1. CoPd3Ge2Si2 in Pm: RPBE (remark: doubtful: it includes the strain energy of another functional's geometry) enthalpy of formation -0.40 eV per atom
2. orthorhombic MgGeN$_2$, (010)-oriented surface, t$_{film}$ = 10.0 Å: GGA-PBEsol surface energy 1.81 J m⁻²
3. Al in No. 225: DFT-LDA (remark: doubtful) electronic density of states near the Fermi level (within about 0.4 eV) 0.423 states/eV per atom
4. Mg$_2$SnGeO$_6$ in No. 146, neutral missing magnesium atom (site 1 of 2), 40-atom supercell, elemental reference states: MACE-MPA-0 (machine-learned potential) defect formation enthalpy ΔH$_f$ 7.49 eV
5. NiS in No. 225, (110)-oriented surface, t$_{film}$ = 13.2 Å: DFT-LDA electronic density of states near the Fermi level (within about 0.2 eV) 0.804 states/eV per atom
6. rock-salt MgSe in Fm-3m, (001) surface, 8.2 Å film: r²SCAN EA 3.12 eV
7. CuSnO2 in P4mm: r2SCAN+D3(BJ) electronic density of states near the Fermi level (within about 0.2 eV) 0.241 states/eV per atom, average v$_F$ 5.078 10⁵ m/s
8. MoSi2-type Cr$_2$Al: r²SCAN V/N 12.3 Å³/atom
9. W$_2$MoN$_3$ in No. 31: PET-MAD-S 1.6 (machine-learned potential) bulk modulus 321 GPa
10. Na$_2$CuTiS$_4$ in No. 187, neutral missing copper atom, 32-atom supercell, elemental reference states: MACE-MPA-0 (machine-learned potential) defect formation enthalpy ΔH$_f$ 0.83 eV
11. Ga$_4$Al$_2$N$_3$P$_3$ in No. 156, neutral gallium on the phosphorus site (site 2 of 3), 36-atom host supercell: GGA-PBEsol average outward displacement of the defect's nearest neighbors 0.047 Å, largest displacement magnitude among host-lattice atoms 0.197 Å
12. ZrTiO4 in C2, (100) surface, 4.9 Å film: GGA-PBE EA 4.12 eV